Calculated properties

When a Ga atom (bonded to 4 O; 3.04 Å from the defect) at an O vacancy (charge +2; the missing O was bonded to 2 Ga and 1 Zn; nearest metals Zn at 2.1 Å, Ga at 2.3 Å, Ga at 2.9 Å, Ga at 3.0 Å and Zn at 3.7 Å) in In-Ga-Zn oxide (amorphous, 1:2:1 metal atomic ratio) is calculated with DFT (r2SCAN) (remark: not checked against measurements; a learned potential made the glass; without the cell's charged background, about 0.2 eV higher per unit of positive charge; with the core hole its sign may differ), the initial-state Ga 1s binding-energy shift (relative to its element's mean in the defect-free film) is 0.40 eV and the initial-state Ga 1s binding-energy shift (relative to the same atom without the defect) is 0.37 eV. When a Ga atom (bonded to 4 O; 3.94 Å from the defect) at interstitial H (charge -1; as H on metal; nearest metals In at 1.7 Å, Ga at 2.3 Å, Ga at 2.7 Å, Ga at 2.9 Å and Ga at 3.0 Å) in amorphous oxide of In and Ga in the atomic ratio 1:5 is calculated with DFT (r2SCAN) (remark: not checked against measurements; a learned potential made the glass; usually not the lowest form at this charge; includes a lasting rearrangement of the glass; without the cell's charged background, about 0.2 eV higher per unit of positive charge; with the core hole its sign may differ), the initial-state Ga 1s binding-energy shift (relative to its element's mean in the defect-free film) is -0.70 eV and the initial-state Ga 1s binding-energy shift (relative to the same atom without the defect) is -0.41 eV. When a Ga atom (neighbours O at 1.82, 1.83 and 1.86 Å; H at 1.63 Å; nearest metal Zn at 2.96 Å; 1.63 Å from the defect) at an O vacancy holding two H (charge 0; as two H on metals; the missing O was bonded to 1 In, 1 Ga and 1 Zn; nearest metals Ga at 1.7 Å, Zn at 2.1 Å, In at 2.2 Å, Zn at 3.4 Å and Ga at 3.5 Å) in In-Ga-Zn oxide (amorphous, 2:1:2 metal atomic ratio) is calculated with DFT (r2SCAN) (remark: not checked against measurements; a learned potential made the glass; with the core hole its sign may differ), the initial-state Ga 1s binding-energy shift (relative to its element's mean in the defect-free film) is 0.59 eV and the initial-state Ga 1s binding-energy shift (relative to the same atom without the defect) is 0.54 eV. We ran DFT (r2SCAN) on a Ga atom (with a share of the trapped electrons; neighbours O at 1.97, 1.97, 2.04 and 2.08 Å; nearest metal Ga at 2.44 Å; 2.24 Å from the defect) at interstitial H (charge -1; as a hydroxyl; nearest metals Ga at 2.2 Å, Zn at 2.5 Å, Ga at 2.5 Å, Ga at 2.7 Å and Ga at 3.1 Å) in amorphous oxide of Ga and Zn in the atomic ratio 5:1 (remark: not checked against measurements; a learned potential made the glass; metals trap two of the electrons; includes a lasting rearrangement of the glass; without the cell's charged background, about 0.2 eV higher per unit of positive charge; with the core hole its sign may differ) and found that its initial-state Ga 1s binding-energy shift (relative to its element's mean in the defect-free film) is -0.12 eV and its initial-state Ga 1s binding-energy shift (relative to the same atom without the defect) is -0.23 eV. When a Ga atom (bonded to 4 O; 2.87 Å from the defect) at interstitial H (charge -1; as H on metal; nearest metals In at 1.9 Å, In at 2.2 Å, Ga at 2.9 Å, Zn at 2.9 Å and In at 3.1 Å) in amorphous In-Ga-Zn oxide (In:Ga:Zn = 10:1:1) is calculated with DFT (r2SCAN) (remark: not checked against measurements; a learned potential made the glass; usually not the lowest form at this charge; without the cell's charged background, about 0.2 eV higher per unit of positive charge; with the core hole its sign may differ), the initial-state Ga 1s binding-energy shift (relative to its element's mean in the defect-free film) is 0.15 eV and the initial-state Ga 1s binding-energy shift (relative to the same atom without the defect) is 0.11 eV. We ran DFT (r2SCAN) on a Ga atom (neighbours O at 1.81, 1.82, 1.82 and 2.01 Å; nearest metal In at 2.85 Å; 2.9 Å from the defect) at an O vacancy (charge +2; the missing O was bonded to 1 In, 2 Ga and 1 Zn; nearest metals Zn at 2.4 Å, Ga at 2.5 Å, In at 2.8 Å, Ga at 2.9 Å and Ga at 3.5 Å) in amorphous In-Ga-Zn oxide (In:Ga:Zn = 3:2:1) (remark: not checked against measurements; a learned potential made the glass; without the cell's charged background, about 0.2 eV higher per unit of positive charge; with the core hole its sign may differ) and found that its initial-state Ga 1s binding-energy shift (relative to its element's mean in the defect-free film) is 0.57 eV and its initial-state Ga 1s binding-energy shift (relative to the same atom without the defect) is 0.42 eV. When a Ga atom (bonded to 5 O; 3.07 Å from the defect) at an O vacancy (charge 0; the missing O was bonded to 2 In and 1 Ga; nearest metals Ga at 1.6 Å, In at 1.9 Å, In at 2.6 Å, Ga at 3.1 Å and In at 3.6 Å) in amorphous oxide of In and Ga in the atomic ratio 2:1 is calculated with DFT (r2SCAN) (remark: not checked against measurements; a learned potential made the glass; with the core hole its sign may differ), the initial-state Ga 1s binding-energy shift (relative to its element's mean in the defect-free film) is 0.11 eV and the initial-state Ga 1s binding-energy shift (relative to the same atom without the defect) is -0.02 eV. When a Ga atom (bonded to 4 O; 3.09 Å from the defect) at an O vacancy (charge +2; the missing O was bonded to 1 In and 2 Ga; nearest metals Ga at 2.0 Å, Ga at 2.3 Å, In at 2.5 Å, Ga at 2.9 Å and Ga at 3.1 Å) in amorphous oxide of In and Ga in the atomic ratio 1:2 is calculated with DFT (r2SCAN) (remark: not checked against measurements; a learned potential made the glass; without the cell's charged background, about 0.2 eV higher per unit of positive charge; with the core hole its sign may differ), the initial-state Ga 1s binding-energy shift (relative to its element's mean in the defect-free film) is -0.01 eV and the initial-state Ga 1s binding-energy shift (relative to the same atom without the defect) is 0.05 eV. We ran DFT (r2SCAN) on a Ga atom (bonded to 4 O and 1 H; to 4 O without the defect; 1.83 Å from the defect) at an O vacancy holding one H (charge -1; as H on metal; the missing O was bonded to 2 Ga and 1 Zn; nearest metals Ga at 1.4 Å, Zn at 1.9 Å, Ga at 2.3 Å, Ga at 3.0 Å and Zn at 3.4 Å) in non-crystalline InGaZnO₄ (remark: not checked against measurements; a learned potential made the glass; it may ionize in a larger cell; metals trap two of the electrons, and in HSE06 such forms are almost never as stable as charge +1; without the cell's charged background, about 0.2 eV higher per unit of positive charge; with the core hole its sign may differ) and found that its initial-state Ga 1s binding-energy shift (relative to its element's mean in the defect-free film) is -0.18 eV and its initial-state Ga 1s binding-energy shift (relative to the same atom without the defect) is -0.16 eV. When a Ga atom (bonded to 4 O; 3.07 Å from the defect) at an O vacancy (charge +2; the missing O was bonded to 1 In and 2 Zn; nearest metals Zn at 2.0 Å, Zn at 2.4 Å, In at 2.7 Å, Ga at 3.1 Å and Ga at 3.5 Å) in amorphous In-Ga-Zn oxide (In:Ga:Zn = 1:1:2) is calculated with DFT (r2SCAN) (remark: not checked against measurements; a learned potential made the glass; without the cell's charged background, about 0.2 eV higher per unit of positive charge; with the core hole its sign may differ), the initial-state Ga 1s binding-energy shift (relative to its element's mean in the defect-free film) is 0.27 eV and the initial-state Ga 1s binding-energy shift (relative to the same atom without the defect) is 0.27 eV. When a Ga atom (bonded to 4 O; 3.96 Å from the defect) at an O vacancy (charge 0; the missing O was bonded to 3 Ga; nearest metals Ga at 1.6 Å, Ga at 1.6 Å, Ga at 2.7 Å, Ga at 3.1 Å and Ga at 3.6 Å) in non-crystalline Ga₂O₃ is calculated with DFT (r2SCAN) (remark: not checked against measurements; a learned potential made the glass; with the core hole its sign may differ), the initial-state Ga 1s binding-energy shift (relative to its element's mean in the defect-free film) is -0.20 eV and the initial-state Ga 1s binding-energy shift (relative to the same atom without the defect) is 0.08 eV. We ran DFT (r2SCAN) on a Ga atom (with a share of the trapped electrons; neighbours O at 1.83, 1.94 and 1.98 Å; nearest metal In at 2.72 Å; 3.02 Å from the defect) at an O vacancy (charge 0; the missing O was bonded to 2 In, 1 Ga and 1 Zn; nearest metals In at 2.3 Å, In at 2.4 Å, Zn at 2.5 Å, Ga at 3.0 Å and Zn at 3.2 Å) in In-Ga-Zn oxide (amorphous, 2:1:3 metal atomic ratio) (remark: not checked against measurements; a learned potential made the glass; with the core hole its sign may differ) and found that its initial-state Ga 1s binding-energy shift (relative to its element's mean in the defect-free film) is 0.23 eV and its initial-state Ga 1s binding-energy shift (relative to the same atom without the defect) is 0.18 eV.